{"formula": "N₂TaTi", "sg": "I4₁/amd", "case": "interstitial manganese diffusion, ordered alloy", "xc": "DFT-r2SCAN", "Bader charge on Mn in the most stable configuration [e]": 0.34, "μ(Mn) in the lowest-energy state [μB]": 0, "ground-state relaxation volume [Å^3]": 16.8, "minimum Mn-N distance in the ground state [Å]": 1.86, "minimum Mn-Ti distance in the ground state [Å]": 1.95}
{"formula": "vanadium(III) nitride", "sg": "P6̄m2", "case": "manganese at the vanadium position", "xc": "DFT-r2SCAN", "net Bader charge of manganese [e]": 1.10, "magnetic moment on the Mn atom [μB]": 2.16, "relaxation volume [Å^3]": -0.2, "minimum Mn-N distance [Å]": 2.03, "minimum Mn-V distance [Å]": 2.62}
{"formula": "α-cristobalite SiO2(101) with 4.9 single silanols per nm²", "case": "Mn atom (in C3MnO3; bonded to 3 C, and to 2 O of the surface) of the adsorbed product of the step O-H* + Mn(MeCp)(CO)3 → O-Mn(CO)3* + MeCpH, coverage 0.61 per nm²", "xc": "r²SCAN on r²SCAN+rVV10 geometries", "remark": "the product may have lower forms", "ground-state Bader charge of Mn [e]": 1.21, "net Bader charge of the core-ionized manganese atom, core-hole charge included [e]": 1.12, "adsorbate Bader electron gain in the core-hole state (overstates charge transfer)": 0.28}
{"formula": "one Mn atom on a free-standing 1H-MoSe₂ monolayer with an Se tetravacancy, two adjacent sites vacant in both the top and bottom faces", "case": "where the atom settles on the sheet", "xc": "r²SCAN+rVV10", "Mn Bader charge [e]": 0.72, "local magnetic moment on the Mn atom from Hirshfeld partitioning [μB]": 3.80, "spin moment of the whole cell (N↑ − N↓) [μB]": 3, "shortest Mn-Se distance [Å]": 2.48, "shortest Mn-Mo distance [Å]": 2.58}
{"formula": "GaAs", "sg": "F-43m", "case": "Mn on Ga's site at the antiphase boundary on (110), after sliding sideways from the ideal structure, charge -1", "xc": "r²SCAN (VASP)", "Q_Bader(Mn), site nearest the fault plane [e]": 0.8, "closest manganese–arsenic contact at the position nearest the plane of the fault [Å]": 2.467, "distance of the Mn atom from its nominal position when occupying the site nearest the fault plane [Å]": 0.17, "manganese Bader net charge away from the fault (bulk-like site) [e]": 0.9, "shortest nearest-neighbour distance d(Mn–As) at a site remote from the fault [Å]": 2.483, "off-center displacement of Mn far from the fault [Å]": 0.01}
{"formula": "AlIr", "sg": "Pm3̄m", "case": "vacancy-mediated manganese diffusion, Ir-site substitutional–vacancy pair, vacancy also on the Ir site", "xc": "DFT-r2SCAN", "Bader charge on Mn in the most stable configuration [e]": -1.05, "μ(Mn) in the lowest-energy state [μB]": 0, "ground-state relaxation volume [Å^3]": -8.8, "minimum Mn-Al distance in the ground state [Å]": 2.51, "minimum Mn-Ir distance in the ground state [Å]": 3.01}
{"formula": "zirconium(IV) carbide", "sg": "Fm3̄m", "case": "interstitial manganese atom", "xc": "DFT-r2SCAN", "net Bader charge of manganese [e]": 0.67, "magnetic moment on the Mn atom [μB]": 2.46, "relaxation volume [Å^3]": 18.1, "minimum Mn-C distance [Å]": 1.97, "minimum Mn-Zr distance [Å]": 2.38}